With RPBE on rescaled r2SCAN geometries, we obtain for the helium interstitial (He<sub>i</sub>) in titanium monocarbide (TiC) in Fm-3m, #225 (He kicks one C atom off its site and occupies it, He pressure of 1 bar, assuming no compound formation) (remark: not checked against measurements) a base-10 logarithm of the solid solubility of helium at 100 °C in atoms per matrix atom of -67.1, a base-10 logarithm of the solid solubility of helium at 400 °C in atoms per matrix atom of -39.3 and a base-10 logarithm of the solid solubility of helium at 800 °C in atoms per matrix atom of -26.4.